{"formula": "orthorhombic La2ZrTe5", "sg": "Pnma, No. 62", "xc": "r2SCAN with spin–orbit coupling", "valence-band spin splitting Δ_v [meV]": 0.00, "valence-band linear Rashba/Dresselhaus spin-splitting coefficient [eV Å]": 0.00, "spin-splitting energy ΔE (CB) [meV]": 0.00, "spin-splitting strength α in the conduction band [eV Å]": 0.00}
{"formula": "monoclinic In3AsS3", "sg": "Cm, No. 8", "xc": "GW (G0W0 from r2SCAN)", "calculated direct band gap [eV]": 1.57, "VBM quasiparticle weight Z": 0.75, "QP weight at the CBM": 0.79, "calculated electronic band gap E_g with SOC included [eV]": 1.50, "calculated min. direct gap (incl. SOC) [eV]": 1.57}
{"formula": "orthorhombic LaPd2Cu3", "sg": "Cmmm, No. 65", "xc": "DFT-r2SCAN", "Drude plasma energy ħΩ_p [eV]": 4.53, "root mean square (RMS) electron velocity on the Fermi surface [×10⁵ m/s]": 6.39, "ρλ [×10⁻¹⁶ Ω m²]": 16.0, "smallest principal plasma frequency [eV]": 3.27, "max. plasma freq. [eV]": 6.01, "figure of merit ρλ along the optimal transport axis [×10⁻¹⁶ Ω m²]": 9.75}
{"formula": "orthorhombic Ni5O8", "sg": "Imm2, No. 44", "xc": "r2SCAN+U", "volume per atom [Å³/atom]": 10.1}
{"formula": "MoRuP", "sg": "P-62m", "xc": "DFT-r2SCAN", "volume per atom [Å³/atom]": 13.5}
{"formula": "triclinic C4H10ClNO", "sg": "P-1, No. 2", "xc": "r2SCAN+rVV10", "formation energy [eV per atom]": -0.30}
{"formula": "orthorhombic Ca2CeH8", "sg": "Immm, No. 71", "xc": "DFT-HSE06", "calculated bandgap energy [eV]": 2.10}
{"formula": "triclinic CeB2O4Cl", "sg": "P-1, No. 2", "xc": "r2SCAN+U shifted to the HSE06 gap", "n_∞": 1.72, "ε_inf": 2.95, "refractive index n (λ = 589 nm)": 1.73, "optical anisotropy Δn in the long-wavelength limit": 0.039, "birefringence (λ = 589 nm)": 0.039, "Abbe coefficient": 68}
{"formula": "monoclinic C14H24O2", "sg": "P21, No. 4", "xc": "r2SCAN with spin–orbit coupling", "valence-band spin splitting Δ_v [meV]": 1, "spin-splitting energy ΔE (CB) [meV]": 0.00}
{"formula": "tetragonal Mo2MnSnN", "sg": "P4/mmm, No. 123", "xc": "DFT-r2SCAN", "site-projected magnetic moment of Mo [Bohr magnetons]": -0.37, "site-projected magnetic moment of Mn [Bohr magnetons]": 2.87, "site-projected magnetic moment of Sn [Bohr magnetons]": -0.05, "site-projected magnetic moment of N [Bohr magnetons]": -0.06}
{"formula": "monoclinic C13H8ClCuN5O", "sg": "P21/m, No. 11", "xc": "r2SCAN+rVV10", "formation energy [eV per atom]": -0.09}
{"formula": "CdAlRhO4", "sg": "P4122", "xc": "DFT-r2SCAN", "E_g (r2SCAN, no SOC) [eV]": 1.98}